Computed values

cubic barium fluoride (331) surface | r2SCAN+rVV10 | surface energy 0.6 J/m2; vs experiment: BaF2 (fluorite, Fm-3m): surface energy 0.28 J/m² (controlled cleavage)
LaCo2Ge2 (105) surface in I4/mmm | DFT (r2SCAN) | work function 3.4 eV
strontium hydroxide in Pnma | DFT (r2SCAN) | net magnetic moment 0.0 μB/atom
Ca5(PO4)3Br in P63/m | DFT (r2SCAN) | volume 13 Å³/atom
Sr2GaGeN in P2_1/m | G0W0 with spin-orbit coupling | computed band gap 0.7 eV
NbPS in Immm | DFT (r2SCAN) | net magnetic moment 0.0 μB/atom
Nd2Fe17N3 in R-3m | DFT (r2SCAN) (remark: 4f moments left out) | largest atomic moment 3.02 μB | magnetisation 1.86 T | size of the spin polarisation at Fermi level 3 % | lead of parallel spins over the best other order 155 meV per magnetic atom; vs experiment: saturation magnetisation 1.6 T (Th2Zn17 type, nitrogen content slightly below 3)
ammonium tetrafluoroaluminate in P4_2/mbc | r2SCAN+rVV10 | shear modulus 37 GPa | Young's modulus 93 GPa
SrAlSi5O2N7 in P1 | hybrid DFT (HSE06) | computed band gap 4.8 eV
MgZn2Se3 in Cmc21 | hybrid DFT (HSE06) | net magnetic moment 0.0 μB/atom
InRuO4 in P2_1/c | DFT (r2SCAN) | bulk modulus 200 GPa
MgMo2O4 in Fd-3m | r2SCAN+U+rVV10 | volume 12 Å³/atom